InScN2 (P3m1) by PET-MAD-S 1.6 (machine-learned potential) => bulk modulus B 132 GPa
Ag by PBEsol => bulk modulus B 119 GPa; vs experimental value: bulk modulus 100.7 GPa (300 K)
gallium antimonide GaSb by PET-OMAD-S (machine-learned potential) => bulk modulus B 48 GPa; vs experimental value: bulk modulus 56.1 GPa (4-coordinated)
MgGeN2 (R-3m) by PET-MAD-S 1.6 (machine-learned potential) => bulk modulus B 208 GPa